DD-PBE0 on HSE06 geometries run on 4H-carborundum, complex formed by Si-site vanadium and Si-site P, 4H polytype, charge +1, spin 1/2, on the quasi-cubic site of Si and the quasi-cubic site of Si, about C1 symmetry, nucleus: P with 4 C at 1.78 to 1.82 Å, part of the defect, 3.12 Å from the atom with the most spin finished: spin density integrated over the atom's Voronoi cell = 0.011 electrons
LDA run on polar orthorhombic (Pca21) HfO₂ with La on 6.25% of the cation sites and compensating vacancies on 1.56% of the O sites, ε = -1% (biaxial), (001) film, Hf₃₀La₂O₆₃ SQS supercell, uniform P reversal, oxygen moving across the cation planes via a Pbcm structure (remark: the same calculation in r2SCAN+rVV10 missed its lab check; real films switch at far lower fields) finished: intrinsic coercive field for forward switching, from the steepest slope of the energy path = 19.3 MV/cm, intrinsic switching field from the maximum slope of the energy path, backward = 18.5 MV/cm
rev-vdW-DF2 run on OH-terminated α-Al₂O₃(0001) with 15.3 bridging OH nm⁻², band of the antisymmetric C-H stretch of CH3 bonded to Si (6 modes per cell) at the reacting site before the step O-SiMe3* + AlMe3 → O-AlMe2* + SiMe4 (earlier: SiMe3(NMe2) binds at O-H and loses NMe2 as HNMe2), lateral cell size 1.4 nm² (remark: not checked against measurements) finished: integrated IR absorption intensity per cell, polarised along the surface normal = 30 km/mol
HSE06 run on HfZrO4 (Pc), Sb on Hf's site, polar orthorhombic phase, Hf and Zr in alternate (001) planes, charge 0, spin 1/2, about C1 symmetry, nucleus: O with 1 Hf at 2.06 Å, 1 Sb at 2.08 Å and 1 Zr at 2.19 Å, 2.08 Å from the atom with the most spin (remark: this charge is never the stable one) finished: oxygen-17 hyperfine interaction tensor eigenvalue closest to zero = -27.5 MHz, principal component of A(¹⁷O) with the second-largest magnitude = -27.8 MHz, largest-magnitude principal value of the ¹⁷O hyperfine tensor = -61.0 MHz, core-polarisation term of the isotropic ¹⁷O HFCC = 8.69 MHz